{"compound": "isolated Co adatom on strained Pt(111) (in-plane ε_xx = ε_yy = −3%)", "method": "DFT-PBEsol", "remark": "not checked against measurements", "lowest hopping diffusion barrier [eV]": 0.206}
{"compound": "lone Zr adatom on an octahedrally coordinated (1T) ZrS2 monolayer", "method": "DFT-PBEsol", "remark": "the same calculation in r2SCAN+rVV10 missed its lab check on barriers", "lowest hopping diffusion barrier [eV]": 1.033}
{"compound": "lone S adatom on an octahedrally coordinated (1T) PtSe2 monolayer", "method": "DFT-PBEsol", "remark": "the same calculation in r2SCAN+rVV10 missed its lab check on barriers", "lowest hopping diffusion barrier [eV]": 0.689}
{"compound": "isolated Pd adatom on Cl-terminated Si(100)-(2×1) (one Cl per dimer atom)", "method": "HSE06//r²SCAN+rVV10", "remark": "the same calculation in r2SCAN+rVV10 missed its lab check on barriers; the adatom is metastable, as it's lower once it enters or rearranges the surface; it may sink or react before it hops", "lowest hopping diffusion barrier [eV]": 0.146, "E_d (hopping, second easiest direction) [eV]": 0.747}
{"compound": "a single Sb adatom on Al(110)", "method": "RPBE", "remark": "the same calculation in r2SCAN+rVV10 missed its lab check on barriers", "lowest hopping diffusion barrier [eV]": 0.630, "E_d (hopping, second easiest direction) [eV]": 0.636, "exchange diffusion barrier with a surface atom [eV]": 0.671}
{"compound": "single zinc adatom on a bare MgO(100) surface", "method": "r²SCAN+rVV10", "remark": "this method missed its lab check on barriers", "lowest hopping diffusion barrier [eV]": 0.061}
{"compound": "single oxygen adatom on a bare RuAl(110) surface", "method": "rev-vdW-DF2", "remark": "the same calculation in r2SCAN+rVV10 missed its lab check on barriers", "lowest hopping diffusion barrier [eV]": 0.680}
{"compound": "single Ag adatom on bare CoSi2(111), ending in a Si-Co-Si trilayer", "method": "r²SCAN+rVV10", "remark": "this method missed its lab check on barriers", "lowest hopping diffusion barrier [eV]": 0.476}
{"compound": "single Au adatom on a MoSe2 monolayer", "method": "r²SCAN+rVV10", "remark": "this method missed its lab check on barriers", "lowest hopping diffusion barrier [eV]": 0.031}
{"compound": "a single Sn adatom on Ru(10-10)", "method": "DFT-PBEsol", "remark": "the same calculation in r2SCAN+rVV10 missed its lab check on barriers", "lowest hopping diffusion barrier [eV]": 0.248, "E_d (hopping, second easiest direction) [eV]": 1.158}
{"compound": "Pb monomer on Ti(0001)", "method": "r²SCAN+rVV10", "remark": "this method missed its lab check on barriers", "lowest hopping diffusion barrier [eV]": 0.072}
{"compound": "a single Pt adatom on Rh(111) under 3% of biaxial compression", "method": "r²SCAN+rVV10", "remark": "not checked against measurements; the slab's magnetism may be an artefact", "lowest hopping diffusion barrier [eV]": 0.194}